First-principles data

| Crystal | Space group | System | Functional | Remark | Result |
|---|---|---|---|---|---|
| ordered HgS<sub>0.5</sub>Se<sub>0.5</sub> (010) surface | No. 8 | 6.4 Å thick film | PBEsol | - | mean NN distance 2.523 Å; film thickness (nucleus to nucleus) 4.653 Å; minimum interatomic distance 2.429 Å |
| ordered Hf<sub>0.5</sub>Zr<sub>0.5</sub>SiO<sub>4</sub> | No. 82 | neutral Zr vacancy defect, pure-element reservoirs, 60-atom supercell | PBE | - | defect formation energy 16.10 eV |
| ordered Hf<sub>1.5</sub>Ti<sub>1.5</sub>CN<sub>2</sub> | No. 8 | neutral Ti vacancy defect (next to 3 C and 3 N), pure-element reservoirs, 36-atom supercell | MACE-MPA-0 (machine-learned potential) | - | defect formation energy 4.57 eV |
| ordered Sc<sub>0.5</sub>In<sub>0.5</sub>N | No. 166 | - | PBEsol | - | formation energy from the elements -0.95 eV/atom |
| PdPtSi (100) surface | No. 119 | 4.0 Å thick film | PBE | - | DOS within ~0.2 eV of E<sub>F</sub> 0.444 states/eV per atom |
| ordered AgAl<sub>0.5</sub>Ga<sub>0.5</sub>AsI (100) surface | No. 5 | 6.1 Å thick film | r²SCAN | - | conduction band minimum below the vacuum level 3.52 eV |
| GaInMgO<sub>4</sub> | No. 160 | neutral In-on-Ga antisite, pure-element reservoirs, 28-atom supercell | SCAN | doubtful: it includes the strain energy of another functional's geometry | defect formation energy 0.98 eV |
| ordered In<sub>0.5</sub>Ga<sub>0.5</sub>S<sub>0.25</sub>Se<sub>0.75</sub> | No. 8 | ultrathin sheet, 1L | PBE0@PBE | doubtful | valence band maximum below the vacuum level 6.83 eV |